tungstenite (WS2) (No. 194), +6.75% [0001]/[1-100] shear strain by AK13 => calculated minimum direct energy gap 1.934 eV; vs expt.: unstrained WS2 (P63/mmc): smallest direct gap = 2.0 eV (300 K, A exciton transition energy, exciton binding not added)